[r²SCAN] La3Ru (space group Pnma), (010) surface: surface formation energy = 0.69 J/m²
[r²SCAN] NaSr3Mn4O12 (20-21) (space group P-3m1, trigonal): surface formation energy = 0.96 J/m²